DFT results

CeNi (Cmcm)
functional: GGA-PBEsol
mean density of states in a window of roughly ±0.2 eV centred on EF: 2.187 states/eV per atom
avg. Fermi velocity vF: 1.632 10⁵ m/s
Voigt–Reuss–Hill shear modulus: 9.23 GPa
Hill Young's modulus EH: 26.46 GPa
Hill-averaged Poisson ratio: 0.433
longitudinal wave speed cL in a polycrystal: 3.017 km/s

LaCrC2 (Amm2), at 2 GPa
functional: GGA-PBEsol
remark: doubtful: the average over energy may be far from the value at the Fermi level itself, and can even change the other way
mean density of states in a window of roughly ±0.2 eV centred on EF: 0.389 states/eV per atom

Fe5Pt3 (I4/mmm)
functional: BLYP
mean density of states in a window of roughly ±0.2 eV centred on EF: 0.936 states/eV per atom
degree of spin polarisation around EF: -63.13 %
largest local magnetic moment (spin contribution): 2.758 μ_B

VNbCN (C2/m), under 9 GPa
functional: r²SCAN
mean density of states in a window of roughly ±0.2 eV centred on EF: 0.351 states/eV per atom

Ti2FeIr2CuGa2 (P-4m2), -1% biaxial strain in the (001) plane
functional: AM05
mean density of states in a window of roughly ±0.2 eV centred on EF: 0.543 states/eV per atom
degree of spin polarisation around EF: 21.54 %
largest local magnetic moment (spin contribution): 0.454 μ_B

Ba2SnIn (Cm), -3% uniaxial strain along [100]
functional: GGA-PBEsol
remark: doubtful: it relaxed to a cell whose proportions differ from the given one's by over 8%
mean density of states in a window of roughly ±0.2 eV centred on EF: 0.748 states/eV per atom
avg. Fermi velocity vF: 3.331 10⁵ m/s
E_strain: 4.335 meV/atom
uniaxial stress σ (positive in tension): -0.995 GPa

zinc indium selenide, nanosheet, at the lattice parameters of ZnIn₂S₄
functional: GGA-PBEsol
mean density of states in a window of roughly ±0.2 eV centred on EF: 0.194 states/eV per atom

Pt₂GeSi (P4/nmm), at the lattice parameters of Ni₂GeSi
functional: GGA-PBEsol
mean density of states in a window of roughly ±0.2 eV centred on EF: 0.104 states/eV per atom